First-principles data

When Sc(acac)3 adsorbed on Al/Sc-terminated Al3Sc(111) precovered with 2.5 CH3CH(CH2)CH3 per nm² (2.03 nm² cell, acac: acetylacetonate) is calculated with rev-vdW-DF2, the maximum Sc-O bond length within the adsorbate is 2.27 angstrom, the maximum C-O bond length within the adsorbate is 1.50 angstrom and the Sc–C bond distance in the adsorbate is 2.74 angstrom.